DFT results

When the neutral complex [Hf(H$_2$PO$_2$)(OH)$_3$(H$_2$O)$_2$] in water (distorted octahedral, singlet, ligand bound by 1 O; ligand, in any protonation state: hypophosphite) is calculated with B3LYP-D4/C-PCM with no outer waters, the bond length from Hf to the ligand's O is 2.138 Å, the shortest bond length from Hf to hydroxide is 2.005 Å, the longest bond length from Hf to hydroxide is 2.012 Å, the shortest bond length from Hf to water is 2.309 Å and the longest bond length from Hf to water is 2.346 Å.